Al2 Cu1 (#140), Mn_Cu-C_i pair, θ phase, supercell of 96 sites, pair separation 5.69 Å, no common host neighbour, C coordinated by 4 Al by DFT-r2SCAN → shortest C-Al distance 1.96 Å